wurtzite zinc monoselenide in #186, +0.5% [11-20] uniaxial strain by HSE06 → calculated smallest direct gap 2.445 eV [experimental value: unstrained ZnSe (wurtzite, P63mc): band gap 2.8 eV]
ullmannite-type IrSbSe by r2SCAN → bulk modulus 143 GPa
TiTe<sub>2</sub>S in #11 by r²SCAN+D3(BJ) → density of states within about 0.2 eV of the Fermi level 0.247 states/eV per atom
BaCdAu<sub>2</sub>Ga in #119 by MS-PBEl → volume 24.6 Å³ per atom
Cd2Zr3O8 in C2/m by LDA (VWN) → calculated smallest direct gap 3.251 eV
Be2GeTiP4 in I-4 by PBEsol → bulk modulus 85 GPa
GaAl<sub>2</sub>BSb<sub>4</sub> in #160 by HSE06 (remark: doubtful: it includes the strain energy of another functional's geometry) → formation energy 0.02 eV per atom
Mg<sub>2</sub>Cd<sub>2</sub>HgTe<sub>5</sub> in #44, (100) plane strained biaxially by +1.6% by r2SCAN (remark: without LO-TO splitting) → highest zone-center phonon frequency 244 cm⁻¹